Task: estimate the r2SCAN+rVV10 result for Rb4Pa3USe8 (R-3m, No. 166).
Answer: total magnetic moment per atom 0.00 Bohr magnetons per atom

Task: estimate the r²SCAN result for CaLa3O4Se3 (Amm2, No. 38).
Answer: Ca 3d partial density of states at the Fermi level per eV per Ca atom 0.013, La 5d partial density of states at the Fermi level per eV per La atom 0.017, La 4f partial density of states at the Fermi level per eV per La atom 0.009, O 2p partial density of states at the Fermi level per eV per O atom 0.013 and Se 4p partial density of states at the Fermi level per eV per Se atom 0.43